Simulation summary

MACE-MPA-0 (machine-learned potential) gives Mg2Cu3Si in P63/mmc a formation energy from the elements of -0.23 eV atom⁻¹.
DFT (r2SCAN) predicts that the (10$\bar{1}$0) trigonal Pd$_{2}$Ag$_{7}$ surface in P$\bar{3}$1m (17.0 Å film) has a specific surface energy of 1.24 J/m².
r²SCAN+SOC gives $\mathrm{Nb_{Ti}}$ (site 3 of 3) in trigonal HfTi$_{3}$Al$_{2}$C$_{2}$ in P3m1 (1 in 12) a substitution energy of 0.23 eV.
hybrid DFT (HSE06) gives monoclinic CoPdPt$_{2}$Cu$_{10}$ in Pm a computed energy band gap of 0.00 eV.
hybrid DFT (HSE06) gives the (0001) surface of Fe6Co in R-3m (5.7 Å film) a density of states within about 0.2 eV of the Fermi energy of 0.271 states/eV per atom, a spin polarization near the Fermi level of -28.46 % and a max. atomic spin moment m$_{s}$ of 3.260 Bohr magnetons.
PET-OMat-S (machine-learned potential) predicts that tetragonal Hf$_{5}$TiNi$_{4}$Zn$_{2}$ in I4/mmm has a highest zone-center phonon frequency of the computed cell of 203.8 cm-1.
r²SCAN+rVV10 gives orthorhombic YLuAu$_{6}$ in Pmm2 a formation energy from the elements of -0.75 eV atom⁻¹.
hybrid DFT (HSE06) gives $\mathrm{Ag_{Ca}}$ in rhombohedral CaCdC$_{2}$O$_{6}$ in R$\bar{3}$ (1 in 4) (remark: doubtful: it includes the strain energy of another functional's geometry) a substitution energy of 8.12 eV.